First-principles data

| compound | space group | case | method | remark | peak relaxation-time-normalized power factor at 300 K [×10¹⁰ W/(m K² s)] | peak relaxation-time-normalized power factor at 600 K [×10¹⁰ W/(m K² s)] | peak relaxation-time-normalized power factor at 900 K [×10¹⁰ W/(m K² s)] |
|---|---|---|---|---|---|---|---|
| α-lanthanum disulfide | P2_1/c, no. 14 | holes | HSE06+SOC | - | 20 | 39 | 54 |
| La3Si3Cl2 | C2/m, no. 12 | n-type conduction | HSE06+SOC | - | 0.085 | 1.1 | 3.9 |
| UN2 (uranium dinitride) | Fm-3m, no. 225 | holes | r2SCAN+SOC | The undoped crystal's own electrons and holes change the coefficient by 10 μV/K or more up to 10¹⁸ per cm³ at 600 K and up to 10²⁰ at 900 K, and the second set's often at heavier doping and lower temperature too. Those values hang on the gap, and on giving electrons and holes the same relaxation time. r2SCAN usually makes a gap too narrow. HSE06 gives these bands a gap of 1.35 eV | 53 | 120 | 150 |
| LaIrGe3 | I4mm | holes | HSE06+SOC | - | 0.084 | 0.20 | 0.27 |